DFT results

RPBE ΔSCF on r2SCAN+rVV10 geometries gives a surface Ni atom (bonded to 6 Al and 4 Ni, and to As of the adsorbate; level with the adsorbate-free surface's top heavy atom) beside intact adsorbed AsH3 on bare NiAl(110) (coverage 1.08 per nm²) (remark: its lab check passed, but had no case like this; at best metastable, as a reacted form is lower) a Ni 2p3/2 binding energy (referenced to the Fermi level, calibrated to one measured line) of 852.95 eV and an EB(Ni 2p3/2) − EB(substrate Ni 2p3/2) of 0.08 eV.

r2SCAN ΔSCF on r2SCAN+rVV10 geometries predicts that a surface Ni atom (bonded to 4 Si, and to Cl of the adsorbate; 0.2 Å above the adsorbate-free surface's top heavy atom; one of 2 alike) beside reacted MoOCl4 (split into Cl3MoO (on Ni and Si) and Cl (on Si)) on bare Pnma-NiSi(010) (shortest cell edge along b) (at a coverage of 0.89/nm²) (remark: its lab check passed, but had no case like this; the thin slab distorts; the surface is metastable, as it has a lower form; its calibration, in a metal, may not carry over; other products may be lower) has a Ni 2p3/2 binding energy (referenced to the Fermi level, calibrated to one measured line) of 852.83 eV.